First-principles data

Ag$_3$TiTe$_4$ (P-43m, #215) was studied in r2SCAN+rVV10, where its average Bader charge of Ag equals 0.05 e, its average Bader charge of Ti equals 1.47 e and its average Bader charge of Te equals -0.40 e.
MnCoSb (Fm-3m) was studied in r²SCAN, where its Mn 3d partial density of states at the Fermi level per eV per Mn atom equals 0.23, its Co 3d partial density of states at the Fermi level per eV per Co atom equals 0.41, its Sb 5s partial density of states at the Fermi level per eV per Sb atom equals 0.036 and its Sb 5p partial density of states at the Fermi level per eV per Sb atom equals 0.23.
Within r2SCAN+rVV10, Sr$_6$AuP$_2$N (P2$_1$/c, #14) is found to have a phosphorus electric field gradient (V$_{zz}$) of 2.40 ×10²¹ V/m², a P-site field-gradient asymmetry parameter of 0.23, a nitrogen electric field gradient (V$_{zz}$) of 1.53 ×10²¹ V/m², a N-site field-gradient asymmetry parameter of 0.79, an unsigned quadrupole coupling constant (QCC) of N of 0.755 MHz and a frequency of the uppermost N NQR line of 0.716 MHz.
ZnSbO$_2$Cl (P2$_1$/m, #11) was studied in r2SCAN+rVV10 shifted to the HSE06 gap, where its direct optical absorption onset E$_{onset}$ at 1 μm⁻¹ equals 4.30 eV, its calculated absorption onset relative to the band gap equals 0.40 eV, its direct optical absorption onset E$_{onset}$ at 10 μm⁻¹ equals 4.81 eV, its direct-transition absorption coefficient α(589 nm) equals 0.00 per μm and its limiting efficiency of a 0.5-micrometre-thick solar cell based on the direct absorption spectrum equals 0.0 %.